{"formula": "HfI₃(ads) → HfI₂(ads) + I(ads) on HfN(100) with mixed Hf/N termination", "xc": "rev-vdW-DF2", "dTS(Hf-I), breaking bond [Å]": 3.56, "abs(ν_imag) at the TS, rigid slab [cm⁻¹]": 29, "net atomic Bader charges summed over the adsorbate in the transition state [e]": -0.73, "zero-point energy contribution to the forward activation barrier [eV]": -0.01}